r2SCAN with spin–orbit coupling gives CB electrons in KCdN3O6 (R3) (remark: The electrons are so heavy that they may hop rather than move in bands, which the calculation assumes) a thermoelectric power (TEP) at 600 K with doping of 1e+18 per cubic centimetre of -864 uV/K, a thermoelectric power (TEP) at 600 K with doping of 1e+19 per cubic centimetre of -665 uV/K, a thermoelectric power (TEP) at 600 K with doping of 1e+20 per cubic centimetre of -467 uV/K and a thermoelectric power (TEP) at 600 K with doping of 1e+21 per cubic centimetre of -267 uV/K. HSE06 with spin–orbit coupling gives hole-type charge carriers in PtMgF6 (R-3) (remark: The holes are so heavy that they may hop rather than move in bands, which the calculation assumes) a thermoelectric power (TEP) at 600 K with doping of 1e+18 per cubic centimetre of 858 uV/K, a thermoelectric power (TEP) at 600 K with doping of 1e+19 per cubic centimetre of 660 uV/K, a thermoelectric power (TEP) at 600 K with doping of 1e+20 per cubic centimetre of 461 uV/K and a thermoelectric power (TEP) at 600 K with doping of 1e+21 per cubic centimetre of 260 uV/K. HSE06 with spin–orbit coupling predicts that hole-type charge carriers in AlGaMgS4 (I-4) has a thermoelectric power (TEP) at 600 K with doping of 1e+18 per cubic centimetre of 841 uV/K, a thermoelectric power (TEP) at 600 K with doping of 1e+19 per cubic centimetre of 643 uV/K, a thermoelectric power (TEP) at 600 K with doping of 1e+20 per cubic centimetre of 444 uV/K and a thermoelectric power (TEP) at 600 K with doping of 1e+21 per cubic centimetre of 245 uV/K. HSE06 with spin–orbit coupling gives hole-type charge carriers in SnSrF6 (Fm-3m) (remark: The holes are so heavy that they may hop rather than move in bands, which the calculation assumes) a thermoelectric power (TEP) at 600 K with doping of 1e+18 per cubic centimetre of 892 uV/K, a thermoelectric power (TEP) at 600 K with doping of 1e+19 per cubic centimetre of 693 uV/K, a thermoelectric power (TEP) at 600 K with doping of 1e+20 per cubic centimetre of 495 uV/K and a thermoelectric power (TEP) at 600 K with doping of 1e+21 per cubic centimetre of 296 uV/K.